Calculated properties

In5Sn (R32) | PET-MAD-S 1.6 (machine-learned potential) (remark: without LO-TO splitting) | top optical phonon 109 cm⁻¹